DFT results

Crystal; Space group; Case; Theory; Remark; Result
quartz (SiO₂); P3₂21, trigonal; As–H defect pair (As_{Si}–Hᵢ), μ_tot(q = 0) = 0 μB, μ_tot(q = -1) = 1 μB; DD-r2SCAN; "it has rearranged away from the named sites; one charge is never the lowest (negative U); such values missed their lab check"; structural relaxation energy of the q = 0 state from the atomic positions of the q = -1 state 3.06 eV
ZnInGaO₄; R3m, rhombohedral; Na in an interstitial position (Naᵢ); r2SCAN with HSE06 band edges + a hydrogenic model with r2SCAN's band mass; "a lower state may be missing; the host's gap may be too narrow"; "transition level ε(+1/0) measured from the VBM 3.00 eV; transition level ε(+1/0) measured down from the CBM 0.03 eV"